First-principles data

DFT-r2SCAN predicts that ordered Sc1.5In0.5N [P6_3/mmc] has a ratio of the second-largest to the largest principal plasma energy of 1, a solar-weighted absorptance of a planar surface of 49 %, a luminous transmittance in daylight (200 nm film) of 0.00 %, a plasmonic FOM (−Re ε/Im ε) at 555 nm of 0.21, a spectral reflectance at 555 nm of 49 % and a reflectance difference between polarizations at 555 nm of 8 points.
DFT-r2SCAN predicts that In2Ta3S6 [P-62m] has a ratio of the second-largest to the largest principal plasma energy of 1, a solar-weighted absorptance of a planar surface of 66 %, a luminous transmittance in daylight (200 nm film) of 1 %, a plasmonic FOM (−Re ε/Im ε) at 555 nm of 0.00, a spectral reflectance at 555 nm of 37 % and a reflectance difference between polarizations at 555 nm of 5 points.
DFT-r2SCAN predicts that Nb2CP [P6_3/mmc] has a ratio of the second-largest to the largest principal plasma energy of 0.93, a solar-weighted absorptance of a planar surface of 42 %, a luminous transmittance in daylight (200 nm film) of 0.00 %, a plasmonic FOM (−Re ε/Im ε) at 555 nm of 0.00, a spectral reflectance at 555 nm of 49 % and a reflectance difference between polarizations at 555 nm of 12 points.
DFT-r2SCAN gives MoGeSi [P4/nmm] a ratio of the second-largest to the largest principal plasma energy of 0.80, a solar-weighted absorptance of a planar surface of 55 %, a luminous transmittance in daylight (200 nm film) of 0.00 %, a plasmonic FOM (−Re ε/Im ε) at 555 nm of 0.00, a spectral reflectance at 555 nm of 48 % and a reflectance difference between polarizations at 555 nm of 10 points.
DFT-r2SCAN gives NbRhGe [Pnma] a ratio of the second-largest to the largest principal plasma energy of 0.88, a solar-weighted absorptance of a planar surface of 42 %, a luminous transmittance in daylight (10 nm film) of 18 %, a plasmonic FOM (−Re ε/Im ε) at 633 nm of 0.00, a spectral reflectance at 633 nm of 58 % and a reflectance difference between polarizations at 633 nm of 3 points.
r2SCAN+rVV10 gives Y5GaTe4 [I4/m] a ratio of the second-largest to the largest principal plasma energy of 0.86, a solar-weighted absorptance of a planar surface of 61 %, a luminous transmittance in daylight (10 nm film) of 47 %, a plasmonic FOM (−Re ε/Im ε) at 633 nm of 0.00, a spectral reflectance at 633 nm of 33 % and a reflectance difference between polarizations at 633 nm of 5 points.
r2SCAN+rVV10 gives Ga3S [R-3m] a ratio of the second-largest to the largest principal plasma energy of 1, a solar-weighted absorptance of a planar surface of 30 %, a luminous transmittance in daylight (10 nm film) of 14 %, a plasmonic FOM (−Re ε/Im ε) at 633 nm of 0.28, a spectral reflectance at 633 nm of 68 % and a reflectance difference between polarizations at 633 nm of 4 points.
DFT-r2SCAN gives WC-type HfS (remark: only rough, in a semimetal) a ratio of the second-largest to the largest principal plasma energy of 0.77.
DFT-r2SCAN gives Ti2CN [R-3m] a ratio of the second-largest to the largest principal plasma energy of 1, a solar-weighted absorptance of a planar surface of 47 %, a luminous transmittance in daylight (10 nm film) of 51 %, a plasmonic FOM (−Re ε/Im ε) at 633 nm of 0.00, a spectral reflectance at 633 nm of 28 % and a reflectance difference between polarizations at 633 nm of 1 points.
DFT-r2SCAN predicts that LiCa3In [Cmcm] has a ratio of the second-largest to the largest principal plasma energy of 0.92, a solar-weighted absorptance of a planar surface of 39 %, a luminous transmittance in daylight (200 nm film) of 0.00 %, a plasmonic FOM (−Re ε/Im ε) at 555 nm of 0.72, a spectral reflectance at 555 nm of 52 % and a reflectance difference between polarizations at 555 nm of 6 points.
DFT-r2SCAN predicts that SrCoGa4 [Pmma] has a ratio of the second-largest to the largest principal plasma energy of 0.90, a solar-weighted absorptance of a planar surface of 44 %, a luminous transmittance in daylight (200 nm film) of 0.00 %, a plasmonic FOM (−Re ε/Im ε) at 555 nm of 0.00, a spectral reflectance at 555 nm of 56 % and a reflectance difference between polarizations at 555 nm of 10 points.
DFT-r2SCAN predicts that Ni7PtSi8 [P-1] has a ratio of the second-largest to the largest principal plasma energy of 0.94, a solar-weighted absorptance of a planar surface of 47 %, a luminous transmittance in daylight (10 nm film) of 23 %, a plasmonic FOM (−Re ε/Im ε) at 633 nm of 0.00, a spectral reflectance at 633 nm of 48 % and a reflectance difference between polarizations at 633 nm of 6 points.
DFT-r2SCAN predicts that BiSc3Te2 [R-3m] has a ratio of the second-largest to the largest principal plasma energy of 0.93, a solar-weighted absorptance of a planar surface of 60 %, a luminous transmittance in daylight (200 nm film) of 0.00 %, a plasmonic FOM (−Re ε/Im ε) at 555 nm of 0.00, a spectral reflectance at 555 nm of 29 % and a reflectance difference between polarizations at 555 nm of 1 points.
DFT-r2SCAN gives A15 Zr3Sn [Pm-3n] a ratio of the second-largest to the largest principal plasma energy of 1, a solar-weighted absorptance of a planar surface of 39 %, a luminous transmittance in daylight (10 nm film) of 28 %, a plasmonic FOM (−Re ε/Im ε) at 633 nm of 0.261, a spectral reflectance at 633 nm of 58 % and a reflectance difference between polarizations at 633 nm of 0 points.
DFT-r2SCAN predicts that Ca8Fe3N8 [C2/m] (remark: only rough, in a semimetal) has a ratio of the second-largest to the largest principal plasma energy of 0.86.
DFT-r2SCAN gives G-phase Sc6Ni16Si7 a ratio of the second-largest to the largest principal plasma energy of 1, a solar-weighted absorptance of a planar surface of 41 %, a luminous transmittance in daylight (10 nm film) of 28 %, a plasmonic FOM (−Re ε/Im ε) at 633 nm of 0.13, a spectral reflectance at 633 nm of 54 % and a reflectance difference between polarizations at 633 nm of 0 points.